Q: What does r2SCAN's bands fitted to HSE06's (with spin-orbit coupling) give for uklonskovite (NaMg(SO<sub>4</sub>)F·2H<sub>2</sub>O)?
A: The HSE06+SOC band gap of the bands used is 7.05 eV.

Q: What does r2SCAN's bands fitted to HSE06's (with spin-orbit coupling) give for Lu2MoO6 (C2/c)?
A: The HSE06+SOC band gap of the bands used is 3.18 eV.

Q: What does r2SCAN's bands fitted to HSE06's (with spin-orbit coupling) give for Al<sub>2</sub>MoO<sub>6</sub> (P4<sub>2</sub>/mnm)?
A: The HSE06+SOC band gap of the bands used is 2.34 eV.

Q: What does r2SCAN's bands fitted to HSE06's (with spin-orbit coupling) give for wurtzite-derived zinc silicon nitride?
A: The HSE06+SOC band gap of the bands used is 4.85 eV.